Simulation summary

reaction dmap* → CH3N(CH3)CH2C(CH3)O* + H* on Al-terminated Ni2Al3(10-11), dmap: 1-dimethylamino-2-propoxide / optB88-vdW//rev-vdW-DF2 (remark: the same calculation in rev-vdW-DF2 missed its lab check; the barrier may be too low, as DFT didn't follow the whole path) / activation barrier from the adsorbed reactant: 1.59 eV
dissociation of adsorbed HF into adsorbed F and H on the Si-terminated (111) surface of C54-type TiSi2 precovered with 15.4 F per nm², slab area 1.36 × 10⁻¹⁴ cm² per cell / r2SCAN+rVV10//rev-vdW-DF2 (remark: the same calculation in rev-vdW-DF2 missed its lab check on clean surfaces' barriers; the surface itself rearranges; the layer rearranges into a lower form than its reference; the layer has a lower arrangement that the search missed; counts from the reactant's rearranged layer; may include a further rebuilding of the surface) / activation barrier from the adsorbed reactant: 0.52 eV
the reaction CH3CH(CH3)OH* → CH3CH(CH3)O* + H* on Rh(111) precovered with 6.0 Cl per nm², 1.01 nm² cell / r2SCAN+rVV10//rev-vdW-DF2 (remark: the same calculation in rev-vdW-DF2 missed its lab check on clean surfaces' barriers; the slab's lower magnetic state isn't used) / activation barrier from the adsorbed reactant: 1.24 eV / energy of the transition state less that on the clean surface, both relative to the gas: 0.34 eV
reaction Ru(dmbd)(CO)3* → Ru(CH3C(CH)C(CH2)CH3)(CO)3* + H* on Ru(10-15), dmbd: 2,3-dimethylbutadiene / rev-vdW-DF2 (remark: this method missed its lab check; it probably has a faster way to split) / activation barrier from the adsorbed reactant: 0.59 eV / energy of the transition state relative to the gas-phase reactant: -4.25 eV
the reaction Mo(C6H6)2* → Mo(cyclo[CCHCHCHCHCH])(C6H6)* + H* on Mo(110) precovered with 9.1 CO per nm², 1.75 nm² cell / RPBE//rev-vdW-DF2 (remark: the program warned about an electronic state; the barrier may be too low, as DFT didn't follow the whole path; DFT didn't follow the whole path; the reactant is unbound in this method, so this means little) / activation barrier from the adsorbed reactant: 0.86 eV
reaction Ir(cod)(Cp)* → Ir(cyclo[CCH2CH2CHCHCH2CH2CH])(Cp)* + H* on Ir(211) precovered with 5.5 H per nm², 1.82 nm² cell, cod: 1,5-cyclooctadiene / RPBE//rev-vdW-DF2 (remark: an adsorbate's ring lies on the surface, and has nearly left its metal; the barrier may be far too high, as the path may not begin at the reactant's lowest pose; the reactant is unbound in this method, so this means little) / activation barrier from the adsorbed reactant: 0.51 eV
the reaction Ni(PF3)3* → Ni(PF3)2* + PF3* on Ni/Si-terminated NiSi(010) (axes b < a < c) / RPBE//rev-vdW-DF2 (remark: the surface itself rearranges; may include a sideways shift of the top layer, which this method favours) / activation barrier from the adsorbed reactant: 0.68 eV
reaction tmm* → CH2C(CH)CH2* + H* on Al-terminated NiAl(100), tmm: trimethylenemethane / RPBE//rev-vdW-DF2 / activation barrier from the adsorbed reactant: 1.65 eV